Computed values

substitutional Al on the Mo site in the Mo(110)/amorphous SiO2/Mo(110) stack with 1.8 extra O atoms per nm², electrode surface layer at interface 1, local coordination 6×Mo + 2×O, areal concentration 8.9×10¹³ cm⁻²; r2SCAN meta-GGA (remark: one site in one model; includes a wider rearrangement of the stack; not checked against measurements); formation energy at the electrode's Fermi level (against fcc Al and bcc Mo): -1.11 eV
interstitial N at the asymmetric 52.2° grain boundary (3 -4 0)/(2 -11 10) (Σ75) in fcc Cu, site ranked 64 of 90 from the most stable by a learned potential, 1.04 solute atoms per nm²; LAK + Landauer transport (remark: the same calculation in r2SCAN missed its lab check on pure metals' clean boundaries); increase in resistance-area product over the clean boundary: 0.148 fΩ m²; resistance-area product: 0.350 fΩ m²; 1 − T̄ (T̄ = mean electron transmission probability): 29.0 %; ballistic Landauer conductance per unit area: 0.8284 ×10¹⁵ S/m²
interstitial carbon in the Σ5 (210)[001] symmetrical tilt boundary of L1_2-ordered Al3Sc, solute coverage 0.89 atoms/nm²; RPBE (remark: not checked against measurements); segregation energy at the most favourable site relative to the corresponding bulk Al3Sc site, negative if bound: -0.34 eV
HF-induced splitting of the Si–N bond in a water-solvated silicon nitride cluster (Si(OH)3-NH2), plus 3 explicit H2O, etchant conc. 1 M, proceeding associatively; ωB97M-V/SMD//B3LYP-D4 (remark: this method missed its lab check); ΔGRC relative to isolated reactants (T = 25 °C): 2.8 kJ mol⁻¹; Gibbs free energy of the first transition state (Si-F bond formation) relative to the separated reactants at 25 °C: 8.9 kJ mol⁻¹; Gibbs energy of the addition intermediate at 25 °C measured from the isolated reactants: -45.7 kJ mol⁻¹; free energy of the second transition state (Si–N bond breaking) relative to the isolated reactants at 25 °C: -29.2 kJ mol⁻¹; Gibbs energy ΔG of the post-reactive complex relative to the reactants at infinite separation (25 °C): -47.9 kJ mol⁻¹